HSE06 predicts that Li2RaGeTeSe3 [Cm] has an average nearest-neighbor distance around Se (CN = 3) of 2.575 Å and an average nearest-neighbor distance around Te (CN = 3) of 2.765 Å.
PBEsol predicts that Mn2Fe3Pd [C2/m] (remark: doubtful) has a lowest ω_opt(Γ) (< 0 if imaginary) of 160.4 cm⁻¹.
HSE06 gives MgZn4O5 [I4/mmm] an a-axis length of 4.270 Å, a b-axis length of 4.271 Å, a lattice constant c of 21.35 Å, a mass density of 6.241 g/cm^3, an average distance from each atom to its closest neighbor of 2.124 Å and an average nearest-neighbor distance around Mg (CN = 6) of 2.126 Å.
HSE06 predicts that ZrRuIn (110) [Cmcm] (8.1-Å-thick slab) (remark: doubtful: it includes the strain energy of another functional's geometry) has a surface energy of 1.77 J/m^2.